Computed values

Q: What does r²SCAN+rVV10 give for a surface Hf atom (bonded to 5 O, and to F of the adsorbate; 1.4 Å below the adsorbate-free surface's top heavy atom) beside reacted XeF2 (split into Xe (on Hf) and 2 × F (on Hf)) on bare monoclinic HfO2(-111) (coverage 0.76 per nm²) (remark: other products may be lower)?
A: The distance from Hf to its nearest bonded O neighbour is 2.00 angstrom, the d_max(Hf–O) is 2.14 angstrom and the surface–adsorbate Hf–F bond length is 2.01 angstrom.

Task: estimate the r²SCAN+rVV10 result for a Hf atom (in C3H9HfO3; bonded to 3 O, and to 3 O of the surface) of reacted Hf(OMe)4 (split into C3H9HfO3 (on O and Si) and CH3O (on Si)) on dried amorphous SiO₂ surface with strained, exposed Si and a free OH density of 1.4 nm⁻² (0.69 nm⁻² coverage) (remark: one small patch, and a learned potential made the glass; the surface is metastable, as it has a lower form; other products may be lower).
Answer: distance from Hf to its nearest bonded O neighbour 1.89 angstrom, d_max(Hf–O) 2.32 angstrom, distance from Hf to the nearest surface O atom 1.96 angstrom, max. Hf-O bond length (adsorbate-substrate) 2.67 angstrom and height above the topmost non-hydrogen atom of the adsorbate-free surface -0.1 angstrom

Q: What does r²SCAN+rVV10 give for a Hf atom (bonded to 4 O, and to O and Ru of the surface) of intact adsorbed Hf(OMe)4 on Ru(0001), with a quarter layer of O in hcp hollows (2×2) (coverage 0.99 per nm²)?
A: The distance from Hf to its nearest bonded O neighbour is 1.91 angstrom, the d_max(Hf–O) is 2.15 angstrom, the adsorbate–surface Hf–O bond length is 2.20 angstrom, the adsorbate–surface Hf–Ru bond length is 2.79 angstrom and the height above the topmost non-hydrogen atom of the adsorbate-free surface is 1.5 angstrom.